Compound	Space group	Method	Calculated minimum direct energy gap [eV]
trigonal CdTlSbBr₆	P312	r²SCAN+rVV10	2.979